First-principles data

Calculations on the (0 1 0) surface plane of olivine-type Ca$_2$SnS$_4$ (top layer half a plane of Ca, then S, from the bulk band edges) with r2SCAN+rVV10 yield an ionization energy of 5.9 eV.